First-principles data

Within r²SCAN, K₂CaP₂O₇ (P2₁/c) is found to have a calculated least direct gap of 5.72 eV.
Within r²SCAN, NbFeGa (Imma) (remark: metallic, and in good metals electrons carry most of the heat) is found to have a bulk over shear modulus of 1.54, a longitudinal sound speed of 6.01 km/s, a transverse sound speed of 3.54 km/s, a mean sound speed of 3.93 km/s, a Debye temperature of 480 K and a minimum lattice thermal conductivity of 1.2 W/(m K).
La₃Rh₂PdIn₃ (P6̄2m) was studied in r²SCAN, where its electrons per atom (filled shells, Pd 4d) equals 9.3, its band centre from the Fermi level (filled shells, Pd 4d) equals -3.26 eV, its electrons per atom (filled shells, In 5s) equals 1.1, its band centre from the Fermi level (filled shells, In 5s) equals -5.63 eV, its electrons per atom (filled shells, In 5p) equals 2.0 and its band centre from the Fermi level (filled shells, In 5p) equals -2.25 eV.
NiPa2O6 (Pnnm) was studied in r2SCAN+U, where its mean spins with what they induce (Ni) equals 2 μB.
Sb4O5F2 (P21) was studied in r2SCAN+rVV10, where its formation energy equals -1.68 eV per atom.
La₂CoScO₆ (Fm3̄m) was studied in r2SCAN+U, where its mean Bader charge (La) equals 2.15 e, its mean Bader charge (Co) equals 1.53 e, its mean Bader charge (Sc) equals 2.03 e and its mean Bader charge (O) equals -1.31 e.
Ce₃CoAlS₇ (P6₃) was studied in r²SCAN, where its nearest neighbours (Al–S) equals 2.22 Å, its nearest neighbours (Co–S) equals 2.47 Å and its nearest neighbours (Ce–S) equals 2.82 Å.
Within r2SCAN+rVV10, LaSc5Sb6 (C2/m) is found to have a mean Bader charge (La) of 1.52 e, a mean Bader charge (Sc) of 1.59 e and a mean Bader charge (Sb) of -1.58 e.
Within r2SCAN shifted to the HSE06 gap, Cd(SH)Cl (Pmn2₁) is found to have an onset of direct absorption at 1 per μm of 3.21 eV, a calculated onset above band gap of 0.30 eV, an onset of direct absorption at 10 per μm of 4.65 eV, a direct absorption at 589 nm of 0.00 per μm and an efficiency of an ideal solar cell 0.5 μm thick by direct absorption of 2.7 %.
BaAu₁₀In₂ (Fmmm) was studied in r²SCAN, where its resistivity times mean free path along worst axis equals 28.2 ×10⁻¹⁶ Ω m².
Ba₃(BO₃)P (P6₃/mmc) was studied in r²SCAN, where its bulk over shear modulus equals 1.65, its longitudinal sound speed equals 4.38 km/s, its transverse sound speed equals 2.54 km/s, its mean sound speed equals 2.82 km/s, its Debye temperature equals 297 K and its minimum lattice thermal conductivity equals 0.66 W/(m K).
EuP6N12H4 (Fmm2) was studied in r²SCAN, where its energy above hull equals 0.0 meV/atom, its cohesive energy equals 4.56 eV/atom and its density equals 3.45 g/cm³.
C₂₀H₂₀MnN₆O₁₀ (P1̄) was studied in r2SCAN+rVV10, where its electron mass (at 6° from the normal to the bc plane) equals 3.0 m_e, its electron mass (at 11° from the normal to the ac plane) equals 12 m_e and its electron mass (at 9° from c) equals 26 m_e.
KYP4O12 (P21) was studied in r²SCAN, where its bulk over shear modulus equals 1.40, its longitudinal sound speed equals 5.91 km/s, its transverse sound speed equals 3.58 km/s, its mean sound speed equals 3.95 km/s, its Debye temperature equals 499 K and its minimum lattice thermal conductivity equals 1.3 W/(m K).
Co3Cu (R-3m) was studied in r²SCAN, where its mean Bader basin volume (Co) equals 10.9 Å³ and its mean Bader basin volume (Cu) equals 11.1 Å³.
Within r²SCAN, Sr₃Si₈P₁₄ (P2₁/c) is found to have an elastic constant (C11) of 134 GPa, an elastic constant (C12) of 23.3 GPa, an elastic constant (C13) of 27.2 GPa, an elastic constant (C22) of 94.8 GPa, an elastic constant (C23) of 37.0 GPa and an elastic constant (C33) of 109 GPa.